AgH₃NBr in P2₁/m, P_N center, 1 of 12 replaced
functional: r2SCAN
substitution energy E_sub: 1.34 eV

KBiTe₂ (11-20) surface in R-3m, 9.0 Å thick layer
functional: HSE12
calculated direct band gap: 2.246 eV